Task: estimate the SCAN result for monoclinic BiAl₂SbTe₄ (P2/m) (at 3 GPa).
Answer: D(E) averaged from about 0.2 eV below to about 0.2 eV above E_F 0.439 states/eV per atom

Task: estimate the mBEEF result for tetragonal Al₂PdFe (P4/mmm).
Answer: atomic volume 13 Å^3/atom